[r2SCAN] Ru2Si [Pnma], self-supporting film (orientation (010), thickness 0.8 nm), 4-atomic-layer-thick film (remark: not checked against measurements): E − E_bulk per atom at 0 K = 0.479 eV atom⁻¹, excess energy per unit nominal surface area at 0 K = 2.36 J/m²
[RPBE on rescaled r2SCAN geometries] Al3Ir [P63/mmc], free-standing 0.39 nm thick (0001) film, 3 atomic layers, both faces Al-terminated and cut 1.32 Å above the next Al/Ir layer (remark: not checked against measurements; run without spin, though it may be magnetic): E − E_bulk per atom at 0 K = 0.757 eV atom⁻¹, excess energy per unit nominal surface area at 0 K = 1.50 J/m²